First-principles data

| Crystal | Case | Method | Remark | Energy relative to the bulk rutile (P42/mnm) phase and free HF at 0 K [meV per cation] |
|---|---|---|---|---|
| free-standing TiO2(110) thin film (rutile, P42/mnm, 4 cation layers) | 2×1 supercell, 2 HF adsorbed on each surface per 38 Å² cell | PBEsol on r2SCAN+rVV10 geometries | not checked against measurements; these methods wrongly put other TiO2 phases below rutile | -136.9 |